compound & space group & method & result \\
\hline
Y6SbP3Se2 & C2/m & r²SCAN & E_form -1.9 eV/atom \\
Tl2BaI4 & Cmmm & r²SCAN+rVV10 & energy separation between the two highest valence bands 1.20 eV \\